Compound & Symmetry & Theory & Remark & Hole mass (harmonic mean over directions) [m_e] \\
\hline
CaPbHf2O6 & P4/mmm & DFT-PBEsol & doubtful & 1.930 \\
Pb2ZrTiO6 & Pmm2 & SCAN & doubtful & 0.538 \\